Compound  Symmetry  Theory  Remark  Result
monoclinic Cd3GeO5(101) surface  P21, No. 4  DFT (r2SCAN)  -  specific surface energy 0.86 J m⁻²
Pt2Er Laves phase(100) surface  -  DFT (r2SCAN)  -  work function Φ 3.72 eV
W5Si3 (100) [I4/mcm]/Mo5Si3 (100) [I4/mcm], coincidence cell 3  -  r2SCAN+rVV10  -  ideal work of separation (W_sep) 5.72 J m⁻²; shortest nearest-neighbor distance across the interface 2.51 Å; contact potential difference Φ(W5Si3) − Φ(Mo5Si3) 0.262 eV
Al(Li) alloy at 600 K  -  DFT (r2SCAN)  -  GB segregation free energy -0.195 eV; E_seg at the most stable site -0.215 eV; volume misfit of the solute atom 0.277 Å3
Fd-3m MgCu2(100) on Fm-3m NaF(100)  -  r2SCAN+rVV10  this method failed a lab check: work of separation  ideal work of separation (W_sep) 0.550 J m⁻²
C2/m TaTe2(20-1) on F-43m ZnS(100)  -  r2SCAN+rVV10  -  shortest nearest-neighbor distance across the interface 2.87 Å; interfacial dipole -0.457 eV
Ru (10-11) [P63/mmc]/ScPO4 (110) [I41/amd] contact  -  r2SCAN+rVV10 with HSE06 band edges  this method failed a lab check: a barrier's change between two metals on one substrate  n-type SBH 2.21 eV; p-type SBH 4.50 eV
cubic Tl2Sc6O(111) surface  Fm-3m, No. 225  DFT (r2SCAN)  -  specific surface energy 1.06 J m⁻²
ZrPtGe (100) [Pnma]/CaTiO3 (010) [Pnma]  -  r2SCAN+rVV10  this method failed a lab check: work of separation  ideal work of separation (W_sep) 3.40 J m⁻²
L12 InPt3  -  DFT (r2SCAN)  -  magnetic moment 0.00 Bohr magnetons per atom
CuGaSe2 (110) [I-42d]/AlAs (110) [F-43m]  -  r2SCAN+rVV10  -  ideal work of separation (W_sep) 1.51 J m⁻²; shortest nearest-neighbor distance across the interface 2.35 Å; interfacial dipole 0.0576 eV
AgI (100) [F-43m]/MgSe2 (100) [Pa-3] heterostructure  -  r2SCAN+rVV10 with HSE06 band edges  -  band offset VBM(AgI) − VBM(MgSe2) -0.0108 eV; band offset CBM(AgI) − CBM(MgSe2) -0.400 eV
F-43m ZnS(111)A on P41212 TeO2(110)  -  r2SCAN+rVV10 with HSE06 band edges  -  band offset VBM(ZnS) − VBM(TeO2) -0.428 eV; band offset CBM(ZnS) − CBM(TeO2) -1.15 eV
P42/mnm TiO2(110) on I-42d CdSnP2(101)  -  r2SCAN+rVV10  -  ideal work of separation (W_sep) 0.580 J m⁻²; shortest nearest-neighbor distance across the interface 2.31 Å; interfacial dipole 0.407 eV
P-3m1 Pr2O3(0001) on F-43m ZnSe(111)A  -  r2SCAN+rVV10  -  ideal work of separation (W_sep) 1.33 J m⁻²; shortest nearest-neighbor distance across the interface 2.01 Å; interfacial dipole -0.899 eV
MgSc on amorphous HfSiO4  -  r2SCAN with HSE06 band edges  a learned potential made the glass; doubtful  p-type SBH 5.06 eV
SnO2 (110) (rutile structure) covered by Mo (110)  -  r2SCAN+rVV10 with HSE06 band edges  -  n-type SBH -0.359 eV
T2-Ta5SiB2  -  DFT (r2SCAN)  -  enthalpy of formation -0.74 eV per atom
bilayer NbSe2Br2 (group 12)  -  r2SCAN+rVV10  this method failed a lab check: work of separation  work of adhesion (Wad) 0.234 J m⁻²
Na2O (111) [Fm-3m]/Ca3SiO (110) [Pnma] heterostructure  -  r2SCAN+rVV10 with HSE06 band edges  -  band offset VBM(Na2O) − VBM(Ca3SiO) -2.87 eV; band offset CBM(Na2O) − CBM(Ca3SiO) 0.172 eV
Fm-3m Mg2Si(110) on Pm-3m CsBr(110)  -  r2SCAN+rVV10 with HSE06 band edges  -  band offset VBM(Mg2Si) − VBM(CsBr) 4.42 eV; band offset CBM(Mg2Si) − CBM(CsBr) -0.606 eV
orthorhombic HfSrO3  Pnma, No. 62  DFT (r2SCAN)  -  magnetic moment 0.00 Bohr magnetons per atom
Tl (10-11) [P63/mmc]/CdCl2 (0001) [R-3m]  -  r2SCAN+rVV10  -  shortest nearest-neighbor distance across the interface 3.46 Å; interfacial dipole -0.505 eV
monoclinic Sn2Ti14O3  C2/m, No. 12  DFT (r2SCAN)  -  modulus of rigidity 79 GPa; E 199 GPa